r²SCAN gives monoclinic Cs2Cd2OSe2 in No. 12 a theoretical minimum vertical band gap of 2.012 eV.